Simulation summary

According to DFT (PBEsol), AgBaGaZn2 [I4mm, No. 107] has a formation enthalpy of -0.25 eV per atom. At the DFT (PBEsol) level, Ga3Ge4Zn [Imm2, No. 44] shows a formation enthalpy of 0.16 eV per atom. At the hybrid DFT (HSE06) level, Li5Pt [P-62m, No. 189] shows a formation enthalpy of -0.30 eV per atom. According to r2SCAN+D4, BaCuLaO4 [I4mm, No. 107] has a formation enthalpy of -2.45 eV per atom. At the DFT (r2SCAN) level, FeC2N2S2 [C2/m] (remark: not the ground state; doubtful: it includes the strain energy of another functional's geometry) shows a formation enthalpy of 0.07 eV per atom. At the hybrid DFT (HSE06) level, ordered In0.25Ga0.75Sb0.75As0.25 [Cm, No. 8] (remark: doubtful: it includes the strain energy of another functional's geometry) shows a formation enthalpy of -0.25 eV per atom. At the AM05 level, ZnTaVO6 [P1] (remark: doubtful: it includes the strain energy of another functional's geometry) shows a formation enthalpy of -2.23 eV per atom. At the TPSS level, Al2FeRh [P4/mmm, No. 123] (remark: doubtful: it includes the strain energy of another functional's geometry) shows a formation enthalpy of -0.72 eV per atom. At the r2SCAN+D3(BJ) level, BF5Na2 [I41/amd, No. 141] (remark: doubtful: it includes the strain energy of another functional's geometry) shows a formation enthalpy of -3.09 eV per atom. At the DFT (r2SCAN) level, HfInS2 [R-3m, No. 166] shows a formation enthalpy of -1.32 eV per atom. According to DFT (PBEsol), AlBiCu2OSe3 [P1, No. 1] (remark: doubtful: it relaxed to a cell whose proportions differ from the given one's by over 8%) has a formation enthalpy of -0.60 eV per atom. At the r2SCAN+SOC level, AgCu4Sr [R3m, No. 160] shows a formation enthalpy of 0.06 eV per atom.